First-principles data

Calculations on the etch step (*O)SiF3 + HCl(g) → *OH + SiClF3(g) (HCl breaking the last Si-O back bond; once the site has reacted with 3 HF) on bare α-quartz SiO₂(0001), dangling bonds closed as Si–O–Si bridges (simulation box with 1.44 nm² in-plane area) with HSE06-D3(BJ)//r²SCAN+rVV10 (remark: not checked against measurements) yield an adsorption energy of the pre-reaction complex (negative if exothermic) of -0.26 eV, an energy of the separated products relative to the separated reactants of 0.36 eV, a reaction energy ΔE at the most favourable site found (isolated reactants to isolated products) of 0.26 eV, a ΔE (separated reactants → adsorbed products) of 0.01 eV and a desorption energy of the gas-phase product of 0.35 eV.